Simulation summary

Calculations on Hf2TaTiO8 (space group Pmm2) with WC (remark: doubtful) yield a DOS within ~0.4 eV of EF of 0.256 states/eV per atom and a spin polarization around the Fermi energy of 74.82 %.
With WC, we obtain for ordered Hf0.25Ti0.75N (space group C2/m) a DOS within ~0.4 eV of EF of 0.393 states/eV per atom.
Calculations on ScBa2Cu3O7 (space group Pmmm) with SevenNet-0 (machine-learned potential) yield an atomic volume of 13.3 Å³/atom.
With EAM (force field), we obtain for awaruite (Ni3Fe) (remark: without LO-TO splitting) a highest optical phonon frequency at Γ of 311 cm⁻¹.